Within r2SCAN+rVV10 on rev-vdW-DF2 geometries, an ordered monolayer of the thiol C8H18S (R-SH → RS* + ½ H2, R = octyl) on clean nickel (111) surface (molecular coverage 4.81 nm⁻², 1 per periodic cell) (remark: not checked against measurements; uncertain by about 0.2 μB) is found to have a change in the ferromagnetic slab's spin moment on coating of -0.6 μB per molecule.